{"compound": "gas-phase oxidative addition MoHCp(CO)2 + H2 → MoH3Cp(CO)2", "method": "ωB97X-D3(BJ)", "H-H distance (broken bond, in the product) [Å]": 1.60, "H-H Mayer bond order (broken bond, in the product)": 0.07, "Mo-H distance (new bond in the product) [Å]": 1.69, "Mo-H Mayer bond order (new bond in the product)": 0.74, "Hirshfeld charge on the Mo in the product [e]": 0.31}
{"compound": "GeH(OH)3 + H2O → Ge(OH)4 + H2 TS (protolysis, gas phase)", "system": "along the singlet reaction coordinate", "method": "ωB97X-D3(BJ)", "H-H distance (forming bond) [Å]": 0.99, "H-H Mayer bond order (forming bond)": 0.50}
{"compound": "reactant complex of the gas-phase reaction MoH2Cp2 + SiF(OH)(OSiH3)2 → MoH(OSiF(OSiH3)2)Cp2 + H2", "system": "singlet; second reactant: a molecular model of a silanol beside a fluoride; surface modeled: silica", "method": "ωB97X-D3(BJ)", "H-H distance (bond that the reaction forms) [Å]": 1.90, "H-H Mayer bond order (bond that the reaction forms)": 0.00}